Simulation summary

We ran r2SCAN on titanium vanadium boride (Ti$_2$VB$_2$) in No. 127 and found that its bulk modulus B is 196 GPa.
We ran r2SCAN+rVV10 on NpBrCl2 in Cc and found that its cell volume per atom is 32.9 A^3/atom.
We ran r2SCAN on Nb5Au2 in I4/mmm and found that its Nb 4d projected DOS at the Fermi level (states/eV per Nb atom) is 1.01 and its Au 5d projected DOS at the Fermi level (states/eV per Au atom) is 0.14.
When calcium hafnium tantalum phosphide (Ca$_2$HfTaP$_4$) in No. 10 is calculated with r2SCAN, the colour parameter L* is 68, the redness (a*) is 3, the CIELAB b* is 9 and the CIE 1976 a,b chroma is 9.
When CeNp3O8 in Cmmm is calculated with r2SCAN+U, the μ_0M_s is 0.65 T.
When Rb5SbO5 in C2 is calculated with r2SCAN, the E$_{form}$ is -1.50 eV per atom.
When CoMoO6Sr2 in C2/m, No. 12 is calculated with r2SCAN+U, the maximum spin moment within an atomic sphere is 2.61 Bohr magnetons.
When CoZn$_3$ intermetallic in No. 139 is calculated with r2SCAN, the magnetic moment on the cobalt atom is 1.28 Bohr magnetons.
We ran r2SCAN on MnIrAl$_2$ intermetallic in No. 139 and found that its density of states at the Fermi level with spin-orbit coupling is 0.34 per eV per atom and its E$_{coh}$ (SOC) is 4.90 eV per atom.
When lead iodate in No. 14 is calculated with r2SCAN shifted to the HSE06 gap, the n$_∞$ is 2.09, the ε$_∞$ is 4.37, the n(589 nm) is 2.15, the Δn(λ → ∞) is 0.107, the double refraction for 589 nm light is 0.115 and the Abbe coefficient is 24.
When scandium tungsten carbide (ScWC$_2$) in No. 194 is calculated with r2SCAN, the imaginary part of the interband dielectric function at 0.5 eV is 14, the imaginary part of the interband dielectric function at 0.75 eV is 10, the imaginary part of the interband dielectric function at 1 eV is 13, the imaginary part of the interband dielectric function at 1.25 eV is 13, the imaginary part of the interband dielectric function at 1.5 eV is 13 and the imaginary part of the interband dielectric function at 2 eV is 11.
When barium palladium oxide (BaPd$_4$O$_8$) in No. 166 is calculated with r2SCAN, the spacing between the uppermost valence band and the next one of like spin is 0.03 eV.